Computed values

At the SevenNet-0 (machine-learned potential) level, the (101) surface of MoPt3Cu2 in P4/mmm (8.0 Å film) shows a surface energy of 1.8 J/m2.

At the r2SCAN level, In3GaS6 in #1 (remark: doubtful) shows a hole eff. mass (directional harmonic avg.) of 0.886 mₑ.

According to r2SCAN, a neutral S vacancy (site 2 of 7) in In2Sn3S7 in P21/m (48-atom cell, from the pure elements) has a formation enthalpy of 1.7 eV.

At the PBEsol level, Mo2Ru3Ni in #187 shows a second-order elastic constant C13 of 186.5 GPa, a second-order elastic constant C33 of 504.4 GPa, a second-order elastic constant C44 of 111.7 GPa, a maximum site-projected spin moment of 0.133 Bohr magnetons, a ν_H of 0.318 and a polycrystalline longitudinal sound velocity of 6.272 km/s.

At the MS0 level, Zr2PtGe (010) in #11 (slab thickness = 3.9 Å) shows a theoretical E_gap of 0.0 eV.

According to SCAN, cubic CoSe2 in #205 (remark: doubtful: it includes the strain energy of another functional's geometry) has an enthalpy of formation of -0.3 eV/atom. Measurements on CoSe2 (Pa-3) find a formation enthalpy of -105.5 kJ/mol (298.15 K, selected mean of calorimetric and electrochemical cell values).

According to PBEsol, PbSnSSe in R-3m (remark: without LO-TO splitting) has a highest optical phonon frequency at Γ of 224 1/cm.

At the r2SCAN+D3(BJ) level, WSSe in #6 shows an avg. interlayer spacing of 6.391 Å.

At the PBEsol level, FeNi5 (010) in #65 (slab thickness = 20.8 Å) shows a work function Φ of 4.9 eV.

At the PBEsol level, TiCoNiZn in #216 shows a cell volume per atom of 12 Å^3/atom.

According to optB88-vdW, a Tl-for-Cd substitution in CdZnSi2As4 in #82 (1/5 substitution) (remark: doubtful: it includes the strain energy of another functional's geometry) has a substitution energy of 1.4 eV.

According to HSE06, an As-for-Ge substitution (site 2 of 2) in BaCaRh2Ge2 in #99 (1/8 substitution) (remark: doubtful: the average over energy may be far from the value at the Fermi level itself, and can even change the other way) has an average DOS within approximately ±0.4 eV of the Fermi level of 0.371 states/eV per atom.